1. V$_{2}$WRu$_{3}$ (#123): r²SCAN density of states at the Fermi level 0.83 per eV per atom
2. FeZnGe$_{4}$ (#140): r²SCAN density of states at the Fermi level 0.19 per eV per atom
3. Y$_{2}$Ni$_{2}$Te (#187): r²SCAN density of states at the Fermi level 0.94 per eV per atom
4. Sr2MgIn3Al4 (P-4m2): r²SCAN density of states at the Fermi level 0.21 per eV per atom
5. Bi$_{2}$In$_{2}$Se$_{5}$ (#164): r2SCAN+rVV10 density of states at the Fermi level 0.16 per eV per atom
6. Zr3CN2 (Immm): r²SCAN density of states at the Fermi level 0.28 per eV per atom
7. NaTeI$_{4}$ (#119): r2SCAN+rVV10 density of states at the Fermi level 0.16 per eV per atom
8. Ba$_{2}$Pt$_{5}$Au$_{12}$ (#166): r²SCAN density of states at the Fermi level 0.42 per eV per atom
9. YPdGe$_{3}$ (#10): r²SCAN density of states at the Fermi level 0.26 per eV per atom
10. Sr$_{2}$Ni$_{3}$ZnAs$_{4}$ (#115): r²SCAN density of states at the Fermi level 0.36 per eV per atom
11. La$_{6}$AsTe$_{3}$S$_{2}$ (#12): r2SCAN+rVV10 density of states at the Fermi level 0.40 per eV per atom
12. CoPt$_{2}$Se$_{6}$ (#12): r2SCAN+rVV10 density of states at the Fermi level 0.34 per eV per atom